Computed values

tetragonal calcium superoxide (space group P42/n) by r²SCAN -> volume per atom 13.6 Å^3/atom